Simulation summary

Ga5InN6 (P3m1), -0.5% biaxial strain in the (0001) plane
functional: DFT (PBE)
volume: 12 Å³ per atom